DFT results

crystal, symmetry, system, theory, remark, result
gas-phase dissociation Sb(vinyl)2 → Sb(vinyl) + C2H3, -, -, r2SCAN-D4//ωB97X-D3(BJ), not checked against measurements, bond dissociation energy at 0 K 2.57 eV
MoSi2, I4/mmm, "suspended 1.06 nm diameter [100]-oriented nanowire, Mo7Si14 per period, 21 atoms in total", r²SCAN, "this method missed its lab check on elements' work functions; magnetic here, unlike the bulk, perhaps spuriously", Φ 4.73 eV
"dehydrated amorphous SiO2 with strained, exposed Si sites and 1.4 free OH/nm²", -, "O atom (bonded to C and Hf; one of 2 alike) of intact adsorbed Hf(OMe)4, at a coverage of 0.69/nm²", r2SCAN+rVV10, "one small patch, and a learned potential made the glass; the surface is metastable, as it has a lower form; at best metastable, as a reacted form is lower", "bonded O–C distance 1.41 Å; bonded O–Hf distance 1.91 Å; height along the surface normal, measured from the adsorbate-free slab's topmost heavy atom 2.2 Å"
wurtzite AlN, -, "O substitutional on N complexed with an O substitutional on N, charge 0, atom: Al with 1 O at 1.80 Å, 2 N at 1.89 to 1.90 Å and 1 Al at 2.56 Å, 1.8 Å from the defect", HSE06 ΔSCF on r2SCAN geometries, "such values missed their lab check, which had only other elements", Al 2p core-level binding energy shift from the defect-free crystal -0.33 eV
B2 TiRh, Pm-3m, -, r²SCAN, not checked against measurements; the lattice has imaginary phonons at 295 K in one or more functionals, Ti s contribution to the projected density of states at the Fermi level 2 %; PDOS_Ti-p(EF)/ΣPDOS(EF) 1 %; Ti d contribution to the projected density of states at the Fermi level 56 %; Rh s contribution to the projected density of states at the Fermi level 3 %; PDOS_Rh-p(EF)/ΣPDOS(EF) 2 %; Rh d contribution to the projected density of states at the Fermi level 36 %
clean α-Al2O3(0001) surface, -, "surface Al atom (bonded to 3 O, and to Cl of the adsorbate; 0.3 Å above the adsorbate-free surface's top heavy atom; one of 3 alike) beside reacted SnCl4 (split into Cl3Sn (on Al and O) and Cl (on Al)), at a coverage of 0.73/nm²", r2SCAN+rVV10, other products may be lower, Al-O bond length (min) 1.68 Å; longest Al–O bond length 1.80 Å; interatomic distance of the Al-Cl bond (substrate to adsorbate) 2.36 Å
gaseous dicobalt octacarbonyl (Co2(CO)8), -, "Co atom (bonded to 5 C and Co; one of 2 alike), gas phase, single molecule", PBEsol ΔSCF on r2SCAN+rVV10 geometries, less sure for a transition metal in a compound, core-level Co 2p3/2 binding-energy shift (relative to Co bonded to 7 C in gaseous CoCp(CO)2) 0.83 eV
first transition state in the aqueous cleavage of the Si-N bond of Si(NH2)3-NHSiH3 (a cluster model of silicon nitride) by HF with H3O⁺, -, "3 further explicit waters, etchant at 1 mol/L, its parts already together, associative path; at this point: Si-F forms", ωB97M-V/SMD//B3LYP-D4, -, Si-N Wiberg bond order (bond to the leaving group) 0.90; q_IAO(central Si) 1.79 e; intrinsic atomic orbital (IAO) charge of the departing nitrogen -1.16 e; Si-F WBO (bond being formed) 0.12
bare TiN(100), -, "dichlorobis(cyclopentadienyl)hafnium adsorbed, 1.16 nm² cell, gas at 10 Pa", transition-state theory on rev-vdW-DF2//r2SCAN+rVV10, not checked against measurements, "log10(equilibrium coverage) of the molecularly adsorbed species at 250 °C, as a fraction of sites and with reactions neglected -4.1"
LaAlO3 in non-crystalline form, -, "reaction La-O + HF → La-F + H-O of one molecule with one La-O bond, for cleavage of one typical La–O bond of length 2.5 Å, La center bound to 8 O, departing O bound to 1 Al and 3 La, angles at O of 92°, 98° and 104° to the bond", PBE0-D3(BJ) on r2SCAN+rVV10 geometries, the same calculation in r2SCAN+rVV10 missed its lab check on reaction energies; a learned potential made the glass; other bonds change too; the search is unsure in glasses with a metal; the molecule falls apart with no barrier, product-state energy with the free molecule plus empty glass as the zero of energy (negative = more stable) -0.97 eV
the reaction Al(N(CH3)2)(Cp)* → Al(N(CH3)2)* + (Cp)* on Al-terminated Al3Ti(110), -, -, r2SCAN+rVV10//rev-vdW-DF2, this method puts whole depositions too far uphill, ΔrE for separately adsorbed species 0.92 eV
the reaction RhO* → Rh* + O* on Rh(211), -, -, harmonic transition-state theory on rev-vdW-DF2, this method missed its lab check on barriers, "lg(k_fwd/s⁻¹) at 200 °C 6.1; lg(k_fwd/s⁻¹) at 300 °C 7.3; lg(k_fwd/s⁻¹) at 400 °C 8.1; log10 kb (s⁻¹ per site, unit coverages) at 300 °C 8.4"
antiparallel-stacked HfSe2 bilayer in the AbC AcB configuration, -, "εxx = εyy = -2%, atomic planes listed from the bottom, A/B/C for anions and a/b/c for cations", HSE06-D3(BJ) on r2SCAN+rVV10 geometries, not checked against measurements, electrostatic potential difference (vacuum above minus vacuum below) 62.4 mV
H-passivated Si(100)-2×1 with each dimer atom bonded to one H, -, "reaction Si-H* + Ru(dmbd)(CO)3 → Si-Ru(CO)3(dmbd·H)* (Ru(dmbd)(CO)3 = tricarbonyl(2,3-dimethylbutadiene)ruthenium), 1.18 nm² surface unit cell, gas-phase pressure of 10 Pa", transition-state theory on r2SCAN+rVV10, "this method missed its lab check on sticking probabilities; the product can fall back, so it assumes a further step that takes 1 s; the saddle may be that of another motion", "log₁₀ of the net reaction rate per surface site (s⁻¹) at 150 °C, side reactions ignored -13.0; log₁₀ of the net reaction rate per surface site (s⁻¹) at 250 °C, side reactions ignored -12.2; log₁₀ of the net reaction rate per surface site (s⁻¹) at 350 °C, side reactions ignored -12.4; log₁₀ of the net reaction rate per surface site (s⁻¹) at 450 °C, side reactions ignored -12.6"
a single Ru adatom on Co(0001) with Sb in a quarter of its top layer, -, -, transition-state theory on r2SCAN+rVV10 with RPBE's prefactor, "not checked against measurements; the adatom is metastable, as it's lower once it enters or rearranges the surface; the added element's arrangement is assumed; the prefactor is assumed, and may be tenfold off", "kex per path, adatom ↔ surface atom (T = 25 °C) 0.00082 s⁻¹; kex per path, adatom ↔ surface atom (T = 100 °C) 0.96 s⁻¹; kex per path, adatom ↔ surface atom (T = 250 °C) 3000 s⁻¹; kex per path, adatom ↔ surface atom (T = 400 °C) 260000 s⁻¹"
a free-standing (-101) film of 8 cation layers cut from monoclinic (P21/c) HfO2, -, with 1 × (O added as a peroxide) on each face per 35 Å² cell, LDA on r2SCAN+rVV10 geometries, not checked against measurements, "surface formation energy (mean of both faces, relative to the crystal and free O2 at 0 K) 1.62 J/m²; E_form from bulk monoclinic P21/c and free molecular O2 at 0 K 438.3 meV per cation; reaction energy per O added to the bare film as a peroxide from O2 (negative if favourable) -0.203 eV; absolute value of the vacuum-level discontinuity across the film 0.00 eV"
bare bixbyite In2O3(111), -, "reaction In* + 3 CF3COOH(g) → In vacancy holding 3 H + In(CF3COO)3(g) at a top In atom (originally bonded to 5 O), 1.78 nm² cell", RPBE//r2SCAN+rVV10, r2SCAN+rVV10 missed its lab check on which materials etch, "overall reaction energy, normalised to the number of atoms removed -0.59 eV"
x = 1.75 composition of a-SiOₓ modeled by Si40O70, -, "reaction Si-Si + H2O → Si-OH + H-Si of one molecule with one Si-Si bond, at one 2.32 Å bond picked for a low transition state and as typical, with the attacked Si bonded to 3 O and 1 Si, and the leaving Si to 3 O and 1 Si at angles of 103°, 111° and 119° to the bond, at the transition state", r2SCAN+rVV10, the glass is a bond-switching model; other bonds change too, imaginary wavenumber ν̃‡ with the spectator glass atoms fixed 1131 cm⁻¹; distance of the leaving Si from the Si under attack 2.64 Å; distance between the attacked Si and the O of the molecule 1.84 Å; separation between the incoming molecule's O and the transferred H 1.31 Å; distance between the leaving Si and the transferred H 1.72 Å
gaseous SiFClBr2, -, name: dibromochlorofluorosilane, binary-encounter-Bethe (BEB) theory on Hartree-Fock orbitals with an ωB97M-V threshold, not checked against measurements, Maxwellian electron-impact ionization rate coefficient at Te = 2 eV 2e-16 m³/s; Maxwellian electron-impact ionization rate coefficient at Te = 3 eV 2.1e-15 m³/s; Maxwellian electron-impact ionization rate coefficient at Te = 5 eV 1.6e-14 m³/s; Maxwellian electron-impact ionization rate coefficient at Te = 10 eV 8.8e-14 m³/s
rock salt AlN with Zn on 8.33% of the cation sites and Ta on 4.17% of the cation sites, -, "stress-free, one quasi-random Al42Zn4Ta2N48 cell", LDA, the same calculation in r2SCAN+rVV10 missed its lab check, energy relative to the wurtzite phase 235.9 meV per formula unit
an O vacancy in amorphous In-Ga-Zn oxide (In:Ga:Zn = 5:1:6), -, "162-atom sample no. 4, Fermi level at the conduction band minimum, against ½O2", HSE06, a learned potential made the glass; not checked against measurements, "sum of the lowest formation energy and the long-range migration barrier, charge +2 3.41 eV"
gaseous ZrCl4(PMe3), -, name: tetrachloro(trimethylphosphine)zirconium, B2GP-PLYP-D3(BJ)//ωB97X-D3(BJ), not checked against measurements, ionisation energy (vertical) 9.35 eV; adiabatic ionization energy (AIE) 8.45 eV; electron affinity (vertical) 0.75 eV; adiabatic electron affinity 1.21 eV; VDE (anion) 1.56 eV
ZnInGaO4, R3m, "Ta substitutional on In, ordered structure, charge state +2, phonon-carrier scattering neglected, directionally averaged", r2SCAN + T-matrix and Boltzmann transport, "this method missed its lab check on dopants that give free carriers; the defect's scattering is probably a little low; the real, disordered material conducts heat much less well", "lattice thermal conductivity (LTC) with 1 × 10^17 defects/cm^3 at T = 300 K 24.8 W/(m K); κ_lat(300 K) at a defect concentration of 1×10¹⁸ cm⁻³ 24.7 W/(m K); κL at 300 K with 1 × 10¹⁹ defects/cm³ 24.0 W/(m K); lattice contribution to the thermal conductivity at 300 K with 1 × 10²⁰ defects per cm³ 20.1 W/(m K); kL (300 K, defect conc. 1e21 cm⁻³) 12.3 W/(m K)"
hexagonal BN, -, W substitutional on B, r2SCAN+rVV10 with HSE06 band edges, -, "ZPL energy for hole capture by the 0 charge state 3.06 eV; lattice relaxation energy for hole capture by the 0 charge state 0.70 eV; mean phonon energy Eph for capture of a hole by the 0 charge state 96 meV; Huang–Rhys factor S (lower bound, hole capture, q = 0) 7.3; classical hole capture barrier from the configuration coordinate diagram (initial charge 0) 2.01 eV; full width at half maximum of the emission band at 300 K for hole capture at charge 0 0.62 eV"
gas-phase reaction AlH2Me → AlH2 + Me, -, -, CCSD(T)//PBE0-D3(BJ), not checked against measurements, DH_298 (bond dissociation enthalpy) 341.9 kJ/mol
HfO2/SiO2:N/Si(001), -, O atom (bonded to 4 Hf at 2.08 to 2.25 Å; 2.2 Å into the amorphous HfO2 from the SiO2/HfO2 interface nearest the channel's lower face) in a stack, PBEsol ΔSCF on HSE06 geometries, atoms' shifts narrowly missed their lab check; one small model of the interface; a final state kept from drawing electrons into an empty level; includes this model's interface dipole, "O 1s photoelectron peak shift in binding energy, zeroed at the mean line within the amorphous SiO2 film on the channel's upper side -0.61 eV; O 1s core-level shift in the initial-state approximation, relative to the average for atoms inside the amorphous SiO2 covering the top face of the channel 0.47 eV; screening contribution to the O 1s binding-energy shift, referenced to the average inside the amorphous SiO2 on top of the channel -1.08 eV"
Ni substituting for S in free-standing monolayer 2H-MoS2, -, -, r2SCAN+rVV10, "a lower bound, as the guest's own compounds aren't counted; not checked against measurements", "energy of formation when neutral, molybdenum-rich, taking nickel from its fcc crystal 2.24 eV; energy of formation when neutral, sulfur-rich, taking nickel from its fcc crystal 3.62 eV"
amorphous In-Ga oxide (In:Ga = 2:1), -, "O atom (bonded to 2 In and 1 Ga at 1.86 to 2.14 Å) (the lower in coupling of 2 such), defect-free, quenched sample 2", LAK on r2SCAN geometries, such values missed their lab check; a learned potential made the glass, C_Q (e²qQ/h) of ¹⁷O 2.84 MHz
rupture of the Si–N bond of Si(NH2)2(OH)-NHSiH3 (a molecular model of silicon nitride) by a water molecule aided by the H2PO4⁻ anion under aqueous conditions, -, "plus 3 explicit H2O, etchant conc. 1 M, proceeding associatively", ωB97M-V/C-PCM//B3LYP-D4, this method missed its lab check, "Gibbs energy change ΔG for forming the prereaction complex from the separated reactants at 25 °C 13.2 kJ/mol; activation free energy from the separated reactants to the first transition state (Si–O bond formation) at 25 °C 44.5 kJ/mol; relative Gibbs energy of intermediate 1 (adduct, 25 °C, separated reactants = 0) -23.7 kJ/mol; free energy of the second transition state (2 hydrogen transfers) with respect to the isolated reactants at 25 °C 14.5 kJ/mol; relative Gibbs energy of the adduct INT2 (25 °C, separated reactants as zero) -20.8 kJ/mol; Gibbs free energy of TS3 (Si-O bond formation) relative to the separated reactants at 25 °C 24.7 kJ/mol"
P21/c Hf0.5Zr0.5O2 with 6.25% of the cations replaced by Ce, -, "εxx = εyy = -1% referred to the polar phase's (001) plane, this phase's own lowest-energy orientation, one SQS realization, Hf15Zr15Ce2O64", PBEsol, not checked against measurements, "direction-averaged clamped-strain static permittivity 19.8; clamped out-of-plane static dielectric constant with the long axis normal to the film and the 2-fold axis in-plane 16.8; average high-frequency dielectric constant ε∞ 5.30; smallest principal component of the clamped static dielectric tensor 16.5; intermediate principal low-frequency dielectric constant at constant strain, ionic plus electronic 20.8; largest eigenvalue of the static dielectric tensor at fixed strain 22.0"
Ni, Fm-3m, "cadmium impurity atom on the (111) facet, unreconstructed vicinal (557), A-type steps, 12.0 Å terraces, Cd substituting for a mid-terrace surface Ni atom, one per 7.3 Å of step length", r2SCAN+rVV10 on rescaled PBEsol geometries, -, Cd magnetic moment 0.0 Bohr magnetons
the bcc Mo(110) / C49 HfSi2(001) junction, -, "listed from the bottom up, matched at 12:3 surface cells, strained by up to 2.9%, each crystal's close-packed rows turned from the last one's by 17°", r²SCAN, an idealized interface, "d_int between the lower Mo and the upper HfSi2 2.18 Å; shortest interfacial Mo–Si bond length, lower Mo to upper HfSi2 2.47 Å; shortest interfacial Mo–Hf bond length, lower Mo to upper HfSi2 2.75 Å"